Simulation summary

## CaGd3Pt2Si6 in P6/mmm
PBE+U results
net magnetic moment μ: 1.8 μB per atom

## monoclinic TiVO4 in Pc, no. 7
DFT-PBEsol results
net magnetic moment μ: 0.2 μB per atom

## MgCdCu2O4 in Pm, +1.2% shear strain between [010] and [100]
DFT (r2SCAN) results
net magnetic moment μ: 0.2 μB per atom

## Nb6Fe16Si7 in Fm-3m
DFT-PBE results
net magnetic moment μ: 0.0 μB per atom

## monoclinic CdMnO2 in C2/m, no. 12
DFT-PBE results
net magnetic moment μ: 0.0 μB per atom

## hexagonal V5Si3
DFT-PBE results
remark: doubtful
net magnetic moment μ: 0.0 μB per atom

## orthorhombic Fe2CoNi5 in Pmmm, no. 47
DFT-PBEsol results
net magnetic moment μ: 1.3 μB per atom

## orthorhombic RbAgMnF6 in Imma, no. 74
PBE+U results
net magnetic moment μ: 0.4 μB per atom

## monoclinic FeMoPBi in Pm, no. 6, using the FeMoPSb cell parameters
DFT (r2SCAN) results
net magnetic moment μ: 0.4 μB per atom

## CoCu in P-6m2
revTPSS results
net magnetic moment μ: 0.8 μB per atom

## orthorhombic MnCoPd2 in Pmmm, no. 47, [001] axis strained uniaxially by +0.5%
WC results
net magnetic moment μ: 1.6 μB per atom

## tetragonal Fe5Co4Pd in P4/m, no. 83
DFT (r2SCAN) results
net magnetic moment μ: 2.3 μB per atom